Simulation summary

Formula & Space group & System & Method & Remark & Result \\
\hline
ZnGa$_{2}$ & Fm$\bar{3}$m & - & r²SCAN & - & Drude plasma energy (mean over directions) 9.251 eV; resistivity times mean free path, ρλ (mean over directions) 8.007 10⁻¹⁶ Ω m² \\
Sc3GaO & Pm-3m & - & GGA-PBEsol & - & Drude plasma energy (mean over directions) 3.686 eV; resistivity times mean free path, ρλ (mean over directions) 13.97 10⁻¹⁶ Ω m²; Poisson's ratio (Hill average) 0.231; longitudinal speed of sound in a polycrystal 6.826 km/s; transverse speed of sound in a polycrystal 4.037 km/s; elastic Debye temperature 529.3 K \\
LaRu & Pm$\bar{3}$m & - & GGA-PBEsol & - & Drude plasma energy (mean over directions) 5.926 eV; resistivity times mean free path, ρλ (mean over directions) 8.919 10⁻¹⁶ Ω m²; Poisson's ratio (Hill average) 0.406; longitudinal speed of sound in a polycrystal 3.794 km/s; transverse speed of sound in a polycrystal 1.511 km/s; elastic Debye temperature 183.4 K \\
Sc$_{3}$Pd$_{2}$Ga & P4/mmm & - & GGA-PBEsol & - & Drude plasma energy (mean over directions) 4.293 eV; Drude plasma energy (in the basal plane) 4.721 eV; Drude plasma energy (along c) 3.273 eV; resistivity times mean free path, ρλ (mean over directions) 13.42 10⁻¹⁶ Ω m²; resistivity times mean free path, ρλ (in the basal plane) 11.32 10⁻¹⁶ Ω m²; resistivity times mean free path, ρλ (along c) 21.34 10⁻¹⁶ Ω m² \\
Hf$_{3}$BN & R3m & - & r²SCAN & - & Drude plasma energy (mean over directions) 3.428 eV; Drude plasma energy (in the basal plane) 3.498 eV; Drude plasma energy (along c) 3.283 eV; resistivity times mean free path, ρλ (mean over directions) 15.66 10⁻¹⁶ Ω m²; resistivity times mean free path, ρλ (in the basal plane) 15.11 10⁻¹⁶ Ω m²; resistivity times mean free path, ρλ (along c) 16.89 10⁻¹⁶ Ω m² \\
PdB & P4/nmm & - & r²SCAN & - & Drude plasma energy (mean over directions) 6.258 eV; Drude plasma energy (in the basal plane) 6.723 eV; Drude plasma energy (along c) 5.205 eV; resistivity times mean free path, ρλ (mean over directions) 10.67 10⁻¹⁶ Ω m²; resistivity times mean free path, ρλ (in the basal plane) 9.894 10⁻¹⁶ Ω m²; resistivity times mean free path, ρλ (along c) 12.64 10⁻¹⁶ Ω m² \\
MgY$_{3}$O & Pm$\bar{3}$m & - & GGA-PBEsol & - & Drude plasma energy (mean over directions) 3.409 eV; resistivity times mean free path, ρλ (mean over directions) 17.81 10⁻¹⁶ Ω m²; Poisson's ratio (Hill average) 0.221; longitudinal speed of sound in a polycrystal 5.491 km/s; transverse speed of sound in a polycrystal 3.288 km/s; elastic Debye temperature 387.5 K \\
AuCu$_{4}$In & P3m1 & - & r²SCAN & - & Drude plasma energy (mean over directions) 6.849 eV; Drude plasma energy (in the basal plane) 6.685 eV; Drude plasma energy (along c) 7.166 eV; resistivity times mean free path, ρλ (mean over directions) 10.64 10⁻¹⁶ Ω m²; resistivity times mean free path, ρλ (in the basal plane) 10.48 10⁻¹⁶ Ω m²; resistivity times mean free path, ρλ (along c) 10.97 10⁻¹⁶ Ω m² \\
CuSn$_{2}$ & Fm$\bar{3}$m & - & r²SCAN & - & Drude plasma energy (mean over directions) 8.814 eV; resistivity times mean free path, ρλ (mean over directions) 8.588 10⁻¹⁶ Ω m² \\
ZrIr$_{2}$In & I4/mmm & - & GGA-PBEsol & doubtful & Drude plasma energy (mean over directions) 5.224 eV; Drude plasma energy (in the basal plane) 2.504 eV; resistivity times mean free path, ρλ (mean over directions) 15.12 10⁻¹⁶ Ω m²; resistivity times mean free path, ρλ (in the basal plane) 58.44 10⁻¹⁶ Ω m² \\
BaPt$_{3}$Ga$_{2}$ & P6/mmm & - & r²SCAN & - & Drude plasma energy (mean over directions) 5.453 eV; Drude plasma energy (in the basal plane) 3.277 eV; Drude plasma energy (along c) 8.231 eV; resistivity times mean free path, ρλ (mean over directions) 16.16 10⁻¹⁶ Ω m²; resistivity times mean free path, ρλ (in the basal plane) 33.35 10⁻¹⁶ Ω m²; resistivity times mean free path, ρλ (along c) 7.959 10⁻¹⁶ Ω m² \\
Ti4N & Pm-3m & - & GGA-PBEsol & - & Drude plasma energy (mean over directions) 3.806 eV; resistivity times mean free path, ρλ (mean over directions) 10.14 10⁻¹⁶ Ω m²; Poisson's ratio (Hill average) 0.276; longitudinal speed of sound in a polycrystal 7.704 km/s; transverse speed of sound in a polycrystal 4.286 km/s; elastic Debye temperature 589.8 K \\
LiNi & R-3m & - & GGA-PBEsol & - & Drude plasma energy (mean over directions) 4.159 eV; Drude plasma energy (in the basal plane) 5.048 eV; Drude plasma energy (along c) 0.964 eV; resistivity times mean free path, ρλ (mean over directions) 13.87 10⁻¹⁶ Ω m²; resistivity times mean free path, ρλ (in the basal plane) 9.702 10⁻¹⁶ Ω m²; resistivity times mean free path, ρλ (along c) 98.97 10⁻¹⁶ Ω m² \\
Ti$_{3}$NbCu$_{2}$ & P4/mmm & - & GGA-PBEsol & - & Drude plasma energy (mean over directions) 4.232 eV; Drude plasma energy (in the basal plane) 4.563 eV; Drude plasma energy (along c) 3.477 eV; resistivity times mean free path, ρλ (mean over directions) 7.800 10⁻¹⁶ Ω m²; resistivity times mean free path, ρλ (in the basal plane) 6.406 10⁻¹⁶ Ω m²; resistivity times mean free path, ρλ (along c) 13.81 10⁻¹⁶ Ω m² \\
Ca3AgIn2 & P4/mmm & - & GGA-PBEsol & - & Drude plasma energy (mean over directions) 5.732 eV; Drude plasma energy (in the basal plane) 5.833 eV; Drude plasma energy (along c) 5.525 eV; resistivity times mean free path, ρλ (mean over directions) 12.59 10⁻¹⁶ Ω m²; resistivity times mean free path, ρλ (in the basal plane) 12.09 10⁻¹⁶ Ω m²; resistivity times mean free path, ρλ (along c) 13.71 10⁻¹⁶ Ω m² \\
Ta$_{2}$C (ditantalum carbide) & R$\bar{3}$m & - & r²SCAN & doubtful & Drude plasma energy (mean over directions) 4.418 eV; Drude plasma energy (along c) 4.589 eV; resistivity times mean free path, ρλ (along c) 10.07 10⁻¹⁶ Ω m² \\
L12 Au$_{3}$Ni & - & - & SOGGA & - & Drude plasma energy (mean over directions) 6.009 eV; resistivity times mean free path, ρλ (mean over directions) 9.146 10⁻¹⁶ Ω m² \\
Ga$_{2}$TeSe & R$\bar{3}$m & - & GGA-PBEsol & doubtful: the differences between the cells may be largely numerical noise or rounding & Drude plasma energy (mean over directions) 7.439 eV; resistivity times mean free path, ρλ (mean over directions) 10.04 10⁻¹⁶ Ω m² \\
Hf3C2N & I4/mmm & - & GGA-PBEsol & - & Drude plasma energy (mean over directions) 5.676 eV; Drude plasma energy (in the basal plane) 5.731 eV; Drude plasma energy (along c) 5.567 eV; resistivity times mean free path, ρλ (mean over directions) 13.26 10⁻¹⁶ Ω m²; resistivity times mean free path, ρλ (in the basal plane) 12.98 10⁻¹⁶ Ω m²; resistivity times mean free path, ρλ (along c) 13.85 10⁻¹⁶ Ω m² \\
PdCuIn$_{4}$ & P4/mmm & - & r²SCAN & - & Drude plasma energy (mean over directions) 7.472 eV; Drude plasma energy (in the basal plane) 7.634 eV; Drude plasma energy (along c) 7.138 eV; resistivity times mean free path, ρλ (mean over directions) 10.59 10⁻¹⁶ Ω m²; resistivity times mean free path, ρλ (in the basal plane) 10.17 10⁻¹⁶ Ω m²; resistivity times mean free path, ρλ (along c) 11.52 10⁻¹⁶ Ω m² \\
TaNiRhZn & I-4m2 & on the lattice of TaIrRhZn & GGA-PBEsol & doubtful & Drude plasma energy (mean over directions) 2.446 eV; Drude plasma energy (in the basal plane) 2.224 eV; resistivity times mean free path, ρλ (mean over directions) 23.91 10⁻¹⁶ Ω m² \\
RhAgCu$_{4}$ & F$\bar{4}$3m & - & GGA-PBEsol & - & Drude plasma energy (mean over directions) 4.942 eV; resistivity times mean free path, ρλ (mean over directions) 10.99 10⁻¹⁶ Ω m²; Poisson's ratio (Hill average) 0.330; longitudinal speed of sound in a polycrystal 5.047 km/s; transverse speed of sound in a polycrystal 2.545 km/s; elastic Debye temperature 365.1 K \\
Ta$_{2}$WMo & Fm$\bar{3}$m & - & r²SCAN & - & Drude plasma energy (mean over directions) 7.938 eV; resistivity times mean free path, ρλ (mean over directions) 6.642 10⁻¹⁶ Ω m² \\
YNb$_{2}$Ge$_{2}$ & I4/mmm & - & GGA-PBEsol & - & Drude plasma energy (mean over directions) 4.114 eV; Drude plasma energy (in the basal plane) 4.572 eV; resistivity times mean free path, ρλ (mean over directions) 19.14 10⁻¹⁶ Ω m²; resistivity times mean free path, ρλ (in the basal plane) 16.29 10⁻¹⁶ Ω m²; resistivity times mean free path, ρλ (along c) 29.46 10⁻¹⁶ Ω m² \\